Cd2Hg2ZnS5 (I-4m2) by r²SCAN => directional harmonic mean hole mass ⟨1/mh*⟩⁻¹ 0.253 m_0
Bi₃YO₄Se₂ (Amm2, orthorhombic) by revTPSS (remark: doubtful: it includes the strain energy of another functional's geometry) => ΔEf -1.61 eV per atom
Ca3Nb2O8 (C2/m) by PBEsol => εs 18.3; vs experiment: Ca3Nb2O8 (phase not stated): static permittivity = 41 (ceramic, at 8.6 GHz)
CsKCd2SPo2 (Cm) by r²SCAN+rVV10 => cell volume per atom 36.1 Å^3/atom